With LC-ωPBE, we obtain for trigonal MgHg₅Se₄Te₂ [P3m1, trigonal] (+2% biaxial strain in the (0001) plane) an atomic volume of 30.0 Å³ per atom. With DFT-PBEsol, we obtain for trigonal Li₃Lu₂ScTe₆ [P3̄1m, trigonal] a bulk modulus B of 37 GPa. With DFT (r2SCAN), we obtain for SnGe3 [Pmn21] a D(E) averaged from about 0.4 eV below to about 0.4 eV above E_F of 0.053 states/eV per atom. With hybrid DFT (HSE06), we obtain for hexagonal ZrPtZn [P6̄2m, hexagonal] (on the lattice of ZrPtAl) a lowest optical phonon frequency at Γ (imaginary shown as negative) of 91.08 1/cm.